Calculations on MgZn4S2Se3 (R3m) with GGA-PBEsol yield a softest optical mode frequency at q = 0 (negative if unstable) of 35.10 cm-1. With mBEEF, we obtain for CoPdSn4 (P4/mmm) a mean density of states in a window of roughly ±0.2 eV centred on E_F of 0.377 states/eV per atom. With GGA-PBEsol, we obtain for KSrSb (F-43m) a ΔH_f of -0.7 eV atom⁻¹. Calculations on PtIn4 (Pm-3m) with rev-vdW-DF2 yield a mean density of states in a window of roughly ±0.2 eV centred on E_F of 0.608 states/eV per atom. With r2SCAN meta-GGA, we obtain for CdSnAsSb (R3m) (on the lattice of ZnSnAsSb) a mean density of states in a window of roughly ±0.2 eV centred on E_F of 0.038 states/eV per atom. With r2SCAN meta-GGA, we obtain for SrPdAs (P63/mmc) a V/N of 24 Å^3/atom. Calculations on Cs2Ga2As2O (C2/m) with r2SCAN meta-GGA yield a ΔH_f of -1.0 eV atom⁻¹. Calculations on K2SrMgP2 (P-4m2) with HSE06 hybrid DFT yield a V/N of 30 Å^3/atom. Calculations on CuGa2AsS2 (I-4m2) (ε_[100] = -2%, uniaxial) with GGA-PBEsol yield a V/N of 20 Å^3/atom. Calculations on ordered Ga0.875Al0.125Sb (R3m) with r2SCANh yield a calculated lowest direct band-gap energy E_dir of 0.881 eV. Calculations on Hf5Cr (P4/mmm) with r2SCAN meta-GGA yield a magnetic moment per atom of 0.4 μB per atom. With PET-MAD-S 1.6+D3(BJ) (machine-learned potential), we obtain for AgAuBr2Cl2 (P-1) ((001) in-plane biaxial strain of -3%) a total energy per atom referenced to zero strain of 3.304 meV/atom and a mean in-plane stress (negative in compression) of -0.708 GPa. Calculations on WMoRhRu (Pmmm) with r2SCAN meta-GGA yield a mean density of states in a window of roughly ±0.2 eV centred on E_F of 0.740 states/eV per atom, a Fermi velocity averaged over the Fermi surface of 5.987 10⁵ m/s, a Drude plasma energy ħω_p averaged over directions of 7.748 eV and a mean ρ_0 × λ over crystal directions of 6.050 10⁻¹⁶ Ω m². With HSE06 hybrid DFT, we obtain for In2AlP2As (I-4m2) (same cell size and shape as Ga2AlP2As) a calculated E_gap of 1.9 eV. With r2SCAN meta-GGA, we obtain for PbMgSnTe3 (Imm2) a V/N of 31 Å^3/atom. Calculations on chalcopyrite ZnSiP2 (I-42d) (+2% biaxial strain in the (100) plane, other dimensions held) with r2SCAN meta-GGA yield an average distance from each atom to its closest neighbor of 2.308 Å, a shortest Si–X distance (X in the first shell) of 2.278 Å and a largest Si–ligand distance in the first coordination shell of 2.281 Å.